Simulation summary

We ran TASK on a Si vacancy near the interface of SiO2 on Si0.75Ge0.25(001) strained to Si (3.5 Å into the Si0.75Ge0.25 from interface 1) (remark: one site in one model; one charge is only metastable; a nearby site is lower; a lower state of another sort isn't counted; includes a wider rearrangement of the stack; the same calculation in HSE06 missed its lab check) and found that its transition level above valence band of Si0.75Ge0.25 (+1/0) is -0.53 eV.